DFT results

When SiHI2/TaSi2(10-12) (Si termination, CH3O precoverage 7.9 nm⁻²) (1.53 nm² cell) is calculated with r2SCAN+rVV10//rev-vdW-DF2 (remark: the same calculation in rev-vdW-DF2 missed its lab check on clean surfaces; the surface itself rearranges; the layer rearranges into a lower form than its reference; an adsorbed state may be short-lived; the search may have missed a lower arrangement of the layer; may include a further rebuilding of the surface), the change in adsorbate binding energy from the clean surface (positive = weakened, negative = strengthened) is 1.04 eV.

We ran rev-vdW-DF2 on HCOO on ruthenium(0001) with a chd precoverage of 1.3 per nm² (1.59 nm² cell, chd: 1,3-cyclohexadiene) (remark: this method missed its lab check on clean surfaces; the search may have missed a lower arrangement of the layer; the clean surface's cell may differ in width) and found that its change in adsorbate binding energy from the clean surface (positive = weakened, negative = strengthened) is -0.07 eV.

When Rh(acac)(CO)2 adsorbed on Rh(211) precovered with 7.9 NH per nm² (1.78 nm² cell, acac: acetylacetonate) is calculated with RPBE//rev-vdW-DF2 (remark: the same calculation in rev-vdW-DF2 missed its lab check on clean surfaces; an adsorbed state may be short-lived; it binds differently on the clean surface), the change in adsorbate binding energy from the clean surface (positive = weakened, negative = strengthened) is 1.69 eV.

We ran r2SCAN+rVV10//rev-vdW-DF2 on HCOOH adsorbed on Ir(111) precovered with 1.9 hfac per nm² (1.61 nm² cell, hfac: hexafluoroacetylacetonate) (remark: the same calculation in rev-vdW-DF2 missed its lab check on clean surfaces; the clean surface's cell may differ in width) and found that its change in adsorbate binding energy from the clean surface (positive = weakened, negative = strengthened) is -0.05 eV.

When MoCl4 adsorbed on Mo(321) precovered with 7.2 CH3 per nm² (1.11 nm² cell) is calculated with optB88-vdW//rev-vdW-DF2 (remark: the same calculation in rev-vdW-DF2 missed its lab check on clean surfaces; the layer rearranges into a higher form than its reference, and a lower one may exist; an adsorbed state may be short-lived; it may split as it lands; the search may have missed a lower arrangement of the layer), the change in adsorbate binding energy from the clean surface (positive = weakened, negative = strengthened) is 2.85 eV.

When CH3 adsorbed on Si-terminated tetragonal MoSi2(112) precovered with 3.6 (Cp) per nm² (1.65 nm² cell) is calculated with rev-vdW-DF2 (remark: this method missed its lab check on clean surfaces; the search may have missed a lower arrangement of the layer; the clean surface's cell may differ in width), the change in adsorbate binding energy from the clean surface (positive = weakened, negative = strengthened) is 0.54 eV.

We ran r2SCAN+rVV10//rev-vdW-DF2 on SiH3 adsorbate on CoSi2(111) (Si termination) precovered with diisopropyl-diazabutadiene at 0.7 nm⁻² (1.49 nm² cell, iPr-dad: 1,4-diisopropyl-1,4-diazabutadiene) (remark: the same calculation in rev-vdW-DF2 missed its lab check on clean surfaces; the clean surface's cell may differ in width) and found that its change in adsorbate binding energy from the clean surface (positive = weakened, negative = strengthened) is -0.12 eV.

When Al(C2H5)3_ad on the Al3Sc(111) facet terminated by both Al and Sc and already bearing N(CH3)2 at a surface density of 3.4 nm⁻² (1.16 nm² cell) is calculated with RPBE//rev-vdW-DF2 (remark: the same calculation in rev-vdW-DF2 missed its lab check on clean surfaces; it binds differently on the clean surface), the change in adsorbate binding energy from the clean surface (positive = weakened, negative = strengthened) is 0.39 eV.

We ran optB88-vdW//rev-vdW-DF2 on SiI2 adsorbed on Si-terminated Mo3Si(110) precovered with 14.8 N per nm² (1.35 nm² cell) (remark: the same calculation in rev-vdW-DF2 missed its lab check on clean surfaces; the surface itself rearranges; the layer rearranges into a lower form than its reference; an adsorbed state may be short-lived; the layer has a lower arrangement that the search missed; may include a further rebuilding of the surface) and found that its change in adsorbate binding energy from the clean surface (positive = weakened, negative = strengthened) is 2.35 eV.

When TiBr/Al3Ti(110) (Al termination, Al(CH3) precoverage 5.7 nm⁻²) (1.4 nm² cell) is calculated with optB88-vdW//rev-vdW-DF2 (remark: the same calculation in rev-vdW-DF2 missed its lab check on clean surfaces; the layer rearranges into a lower form than its reference; the program warned about an electronic state; the search may have missed a lower arrangement of the layer), the change in adsorbate binding energy from the clean surface (positive = weakened, negative = strengthened) is -0.71 eV.

When SiH3N(CH3)2 adsorbate on delta-Ni2Si(100) indexed with b < a < c, Ni termination, precovered with Si at 13.4 nm⁻² (1.05 nm² cell) is calculated with r2SCAN+rVV10//rev-vdW-DF2 (remark: the same calculation in rev-vdW-DF2 missed its lab check on clean surfaces; the surface itself rearranges; an adsorbed state may be short-lived; it may split as it lands; the clean surface was searched harder than the layer; it binds differently on the clean surface), the change in adsorbate binding energy from the clean surface (positive = weakened, negative = strengthened) is 1.27 eV.

We ran r2SCAN+rVV10//rev-vdW-DF2 on SiH2Cl2 adsorbed on Ru/Si-terminated CsCl-type RuSi(110) precovered with 3.1 PF3 per nm² (0.97 nm² cell) (remark: the same calculation in rev-vdW-DF2 missed its lab check on clean surfaces; it may split as it lands; an adsorbed state may be short-lived) and found that its change in adsorbate binding energy from the clean surface (positive = weakened, negative = strengthened) is 0.48 eV.

When SiH3SiH2SiH2 adsorbate on Ni/Si-terminated NiSi(111) with a preadsorbed iPr-dad density of 0.6 nm⁻² (1.54 nm² cell, iPr-dad: 1,4-diisopropyl-1,4-diazabutadiene) is calculated with r2SCAN+rVV10//rev-vdW-DF2 (remark: the same calculation in rev-vdW-DF2 missed its lab check on clean surfaces; the clean surface's cell may differ in width), the change in adsorbate binding energy from the clean surface (positive = weakened, negative = strengthened) is -0.09 eV.

When Al(CH3CH(CH2)CH3)3 adsorbed on Al-terminated RuAl(100) precovered with 1.9 (EtCp) per nm² (1.61 nm² cell) is calculated with RPBE//rev-vdW-DF2 (remark: the same calculation in rev-vdW-DF2 missed its lab check on clean surfaces; the layer rearranges into a lower form than its reference; it binds differently on the clean surface), the change in adsorbate binding energy from the clean surface (positive = weakened, negative = strengthened) is 0.46 eV.

When CoCl2_ad on the CoAl(110) facet terminated by both Al and Co and already bearing C2H5 at a surface density of 5.5 nm⁻² (0.91 nm² cell) is calculated with optB88-vdW//rev-vdW-DF2 (remark: the same calculation in rev-vdW-DF2 missed its lab check on clean surfaces; the layer rearranges into a higher form than its reference, and a lower one may exist; it may split as it lands; the search may have missed a lower arrangement of the layer), the change in adsorbate binding energy from the clean surface (positive = weakened, negative = strengthened) is 1.04 eV.